Formula & System & Theory & Remark & Result \\
\hline
an isolated pair of neutral Zr and Cs atoms & lowest electronic state found, positive if the Cs end is positive & scalar-relativistic r²SCAN & - & μ at 0.8 Å separation 1.93 D; μ at 0.9 Å separation 2.91 D; μ at 1 Å separation 3.25 D; μ at 1.1 Å separation 2.90 D; μ at 1.2 Å separation 1.75 D; μ at 1.3 Å separation 0.70 D \\
aqueous [Y(NH3)(OH)(H2O)6]²⁺ & dodecahedral, singlet & B3LYP-D4/C-PCM with no outer waters & - & highest harmonic vibrational frequency 3838 cm-1 \\
CH$_3$ adsorption on Si(100)-2×1 with a single H on each atom of every dimer & coverage 0.85 per nm², intact & r²SCAN+rVV10 & at best metastable, as a reacted form is lower in r2SCAN+rVV10; a bond of the surface opens; some Bader basins are ill defined & sum of the net atomic Bader charges over the adsorbate -0.69 e \\
underdense amorphous InGaZnO$_4$ of density 4.75 g/cm³ & O atom (bonded to 1 Ga and 2 Zn; 3.71 Å from the defect) at an O vacancy (charge 0; the missing O was bonded to 1 In, 1 Ga and 1 Zn; nearest metals In at 1.5 Å, Zn at 1.7 Å, Ga at 2.7 Å, Zn at 2.9 Å and Zn at 3.5 Å) & DFT-r2SCAN & not checked against measurements; a learned potential made the glass; includes a lasting rearrangement of the glass; with the core hole its sign may differ & O 1s binding energy shift without final-state effects, relative to the O average in the defect-free film 0.08 eV; change in the atom's initial-state O 1s binding energy on introducing the defect -0.05 eV \\
bilayer of GaSe-type In2SSe (Se-In-In-S from the bottom) on InSe in AbbA AccA stacking & sites lettered from the bottom, anions in capitals, strained to a common lattice & r²SCAN+rVV10 & not checked against measurements & energy relative to AbbA BaaB stacking 81.25 meV per unit cell; d$_{int}$ (distance between the layers' facing atomic planes) 3.864 angstrom; electrostatic potential of the top vacuum region relative to the bottom one -174.7 mV \\
[P(OH)$_4$]⁺(aq) & tetrahedral, singlet & ωB97M-V/SMD//B3LYP-D4 with no outer waters & - & partial charge on P from IAO population analysis 2.37 e; average net charge per OH⁻ ligand from IAO population analysis -0.34 e; max q$_{IAO}$(H) 0.471 e \\
extra Ru atom in organosilicate glass (SiCOH) with one methyl group to each Si & charge +1, mean over cells' lowest sites & DFT-r2SCAN & the glass is a bond-switching model & Bader partial charge of ruthenium 0.82 e; net spin magnetization 1.7 μB \\
Si(001)/SiO$_2$ interface & Si dangling bond (backed by three Si, a model of the Pb1 centre) near the interface, 0.6 Å into the Si from interface 2, total charge 0, reaction: Si-H + HF → Si-F + H2 & RPBE & one path at one site in one model; the products have a lower arrangement; not checked against measurements & E$_{TS}$ − E$_{FS}$ 1.75 eV; reaction energy, ΔE -0.35 eV \\
the reaction CNH* → CN* + H* on Al/Sc-terminated Al3Sc(111) & - & rev-vdW-DF2 & - & stretched N-H bond length in the TS geometry (bond breaking) 1.27 angstrom; ν‡ (magnitude of the imaginary frequency, fixed slab) 927 cm-1; total net Bader charge of the adsorbed species in the TS geometry -1.23 e; zero-point energy correction to the forward activation energy -0.18 eV \\
bond scission CH$_3$OH(a) → CH$_2$OH(a) + H(a) on Ru(0001) with an ethylbenzene adlayer of 1.3 molecules/nm² & 1.59 nm² cell, PhEt: ethylbenzene & RPBE//rev-vdW-DF2 & - & activation energy from the adsorbed reactant 1.15 eV; reverse activation barrier from the separately adsorbed products 1.01 eV \\
SiH$_4$ on OH/H-terminated AlN(10$\bar{1}$0), one OH per top Al and one H per top N & coverage 1.08 per nm², intact & HSE06-D3//r²SCAN+rVV10 & not checked against measurements; the surface is metastable, as it has a lower form & adsorption energy, negative when adsorption is favourable -0.35 eV \\
reaction 10 Al(CH3)2Cl(g) + TiF4(g) + 7/2 H2(g) → TiAl(s) + 4 Al(CH3)2F(g) + 5 Al(CH3)Cl2(g) + 7 CH4(g) & - & ωB97M(2) with measured sublimation enthalpies and rev-vdW-DF2's formation energy of the solid & the same calculation in ωB97M-V missed its lab check & ΔH$_r$ at 298 K -4.66 eV \\